Simulation summary

With r2SCAN meta-GGA, we obtain for GeRh4TiZn2 (P4/mmm, No. 123) (ε_biax = -2% in the (001) plane) a strain component in the direction normal to (001) of 3.234 %. Calculations on AsMo3P2 (R32, No. 155) (R32 ordering, 67% unlike pairs) with r2SCAN meta-GGA yield an a of 5.675 Å, a length of lattice vector c of 9.685 Å, a ρ of 7.832 g/cc and a nearest-neighbor distance averaged over all atoms of 2.471 Å. Calculations on Al2In6O (Fm-3m, No. 225) with PET-OMat-S (machine-learned potential) (remark: without LO-TO splitting) yield an ω_max(Γ) of 160 1/cm. Calculations on Zr4AuAsO2 (P-6m2) with TASK yield a density of states within about 0.2 eV of the Fermi energy of 0.424 states/eV per atom. With HSE06 hybrid DFT, we obtain for Hf2N2Se (P-3m1, No. 164) a ρ of 10.45 g/cc, a nearest-neighbor distance averaged over all atoms of 2.272 Å, an a of 3.593 Å, a length of lattice vector c of 6.595 Å and a minimum distance from Hf to any other atom of 2.117 Å. With HISS, we obtain for Al3CuTi2W10 (Fmm2, No. 42) (ε_biax = +1.5% in the (001) plane) a density of states within about 0.4 eV of the Fermi energy of 0.555 states/eV per atom. Calculations on Co2IrSc (P4/mmm, No. 123) with MACE-MPA-0 (machine-learned potential) yield an elastic stiffness coefficient c44 of 86.86 GPa, a νH of 0.349, an aggregate compressional wave velocity VP of 4.587 km/s, a S-wave velocity of the polycrystalline material of 2.212 km/s and a Debye temperature (elastic) of 308.7 K. Calculations on Al5CoCu3Ni (Cm, No. 8) with MS-PBEl (remark: doubtful: it includes the strain energy of another functional's geometry) yield an enthalpy of formation of -0.37 eV/atom.